{"formula": "Cl substituted for Si at the coincidence interface of tetragonal MoSi2(110) and the O-terminated α-quartz SiO2(0001) surface", "case": "area per solute 1.59 nm², supercell with 9:7 surface cells, rotation angle 19°, in-plane strains in SiO2 of 4.4% and 4%", "xc": "GGA-PBEsol", "remark": "not checked against measurements; an idealized interface, with no sites tried inside the SiO2; the partner has distorted; the solute relaxes over 1 Å off that site", "energy of the solute at its most stable segregation site minus that on a substitutional site in bulk MoSi2 [eV]": -3.49}
{"formula": "substitutional Sb on a Si site at the tetragonal MoSi2(110)/bilayer-graphene coincidence interface", "case": "area per solute 0.71 nm², commensurate at 4:13 surface cells, twist angle of 13.9°, in-plane strains of 2.1% and 1.8% in the graphene", "xc": "r²SCAN+rVV10", "remark": "not checked against measurements; an idealized interface, with no sites tried inside the graphene", "energy of the solute at its most stable segregation site minus that on a substitutional site in bulk MoSi2 [eV]": -1.69}
{"formula": "Cu substituting on the Si site at the (211) twin interface in C11b-type MoSi2", "case": "Si substitutional site, 3.4 Å off the boundary plane, 1 solute/0.85 nm²", "xc": "r²SCAN", "remark": "not checked against measurements", "E_seg relative to a substitutional site in bulk MoSi2 (negative if bound) [eV]": 0.04}
{"formula": "substitutional Sb on an Si site at the coincidence interface between tetragonal MoSi2(110) and TiN(001)", "case": "Si-site substitutional solute 1.4 Å off the interface plane, 1 solute per 1.06 nm², 6:12 surface-cell ratio, 1.7° in-plane rotation, TiN under 2.7% and -3.8% strain", "xc": "r²SCAN", "remark": "not checked against measurements; an idealized interface, with no sites tried inside the TiN", "E_seg relative to a substitutional site in bulk MoSi2 (negative if bound) [eV]": -0.51}